formula  symmetry  case  functional  E$_{vac}$ − E$_F$ [eV]
(1 1 0) β1-ZnNi surface  -  9.4 Å film  LDA  4.27
(1 0 0) InPd$_2$Lu$_2$ surface  P4/mbm, No. 127  7.5 Å film  PBE  3.21
(0 1 0) PtPd$_5$Ge$_3$ surface  Amm2, No. 38  17.3 Å film  vdW-DF-cx  4.63
(1 0 0) NiIrSi$_2$ surface  Pmn2$_1$, No. 31  5.2 Å film  vdW-DF-C09  4.77